{"compound": "tetragonal Ca2Ni3AlSi4", "space_group": "P-4m2, no. 115", "system": "V_Ni⁰ (5-fold site), 30-atom cell, μ_i = μ_i(pure element)", "method": "DFT (r2SCAN)", "E_f [eV]": 1.88}
{"compound": "monoclinic Na2Li2ZrO4", "space_group": "C2/m, no. 12", "system": "V_Li⁰, 27-atom cell, μ_i = μ_i(pure element)", "method": "MACE-MPA-0 (machine-learned potential)", "E_f [eV]": 3.13}
{"compound": "monoclinic ordered LaHf0.5Zr0.5Pt", "space_group": "C2/c, no. 15", "system": "Ne_i⁰, 24-atom cell, μ_i = μ_i(pure element)", "method": "r²SCAN+SOC", "remark": "doubtful: it includes the strain energy of another functional's geometry", "E_f [eV]": 1.85}
{"compound": "monoclinic Sr4Ca3Au2", "space_group": "C2/m, no. 12", "system": "V_Sr⁰ (15-fold site), 27-atom cell, μ_i = μ_i(pure element)", "method": "DFT (r2SCAN)", "E_f [eV]": 1.18}